{"formula": "Fm-3m Rb2PtCl6(110) on Pm-3m BaSnO3(110)", "xc": "r2SCAN+rVV10 with HSE06 band edges", "ΔE_v (Rb2PtCl6 relative to BaSnO3) [eV]": -0.519, "ΔE_c (Rb2PtCl6 relative to BaSnO3) [eV]": -0.0885}
{"formula": "film of Ti2InN(0001) on Bi2Se3(0001)", "xc": "r2SCAN+rVV10", "shortest nearest-neighbour distance across the interface [Å]": 2.49, "interfacial dipole energy [eV]": -1.09}
{"formula": "film of CdBr2(0001) [4H polytype] on CdAs2O6(10-10)", "xc": "r2SCAN+rVV10 with HSE06 band edges", "ΔE_v (CdBr2 relative to CdAs2O6) [eV]": 2.44, "ΔE_c (CdBr2 relative to CdAs2O6) [eV]": 2.11}
{"formula": "film of cubic ZnS(110) on cubic LaAlO3(110)", "xc": "r2SCAN+rVV10", "work per unit area to separate the interface into two free surfaces [J/m^2]": 1.37, "shortest nearest-neighbour distance across the interface [Å]": 2.00, "interfacial dipole energy [eV]": 1.45}
{"formula": "I222 Ag2BaSnS4(001) on R-3c Al2O3(01-12)", "xc": "r2SCAN+rVV10", "work per unit area to separate the interface into two free surfaces [J/m^2]": 0.796, "shortest nearest-neighbour distance across the interface [Å]": 2.37, "interfacial dipole energy [eV]": 0.248}
{"formula": "film of ZrB2(10-11) on Au(100)", "xc": "r2SCAN+rVV10", "work per unit area to separate the interface into two free surfaces [J/m^2]": 3.03, "shortest nearest-neighbour distance across the interface [Å]": 2.15, "V_CPD [eV]": -0.974}
{"formula": "Ni7PtSi8", "sg": "P-1", "xc": "r2SCAN meta-GGA", "G-modulus [GPa]": 91, "Young's modulus [GPa]": 233}
{"formula": "Zr6ZnTl", "sg": "P4/mmm", "xc": "r2SCAN meta-GGA", "remark": "the crystal is unstable", "energy released on reaction with solid magnesium [eV per Mg atom]": 0.14}
{"formula": "β-(AlxGa1−x)2O3 (x = 0.625)/β-(AlxGa1−x)2O3 (x = 0.25) heterojunction, (010) orientation, at the in-plane lattice constant of β-Al1.25Ga0.75O3", "xc": "a dielectric-dependent hybrid+SOC", "ΔE_c (β-Al0.5Ga1.5O3 relative to β-Al1.25Ga0.75O3) [eV]": -0.875, "theoretical band gap of β-Al1.25Ga0.75O3 [eV]": 6.74, "theoretical band gap of β-Al0.5Ga1.5O3 [eV]": 5.71}
{"formula": "film of TaN(10-11) [P-6m2] on LaCuO2(01-12)", "xc": "r2SCAN+rVV10", "remark": "this method failed a lab check: work of separation", "work per unit area to separate the interface into two free surfaces [J/m^2]": 2.66}
{"formula": "film of ZrAl3(001) on Ag2SiS3(001)", "xc": "r2SCAN+rVV10", "remark": "this method failed a lab check: work of separation", "work per unit area to separate the interface into two free surfaces [J/m^2]": 1.34}
{"formula": "Ag(111)/Sn-terminated orthorhombic perovskite-type CaSnO3(010) stack", "xc": "r2SCAN+rVV10", "interfacial separation [Å]": 2.07}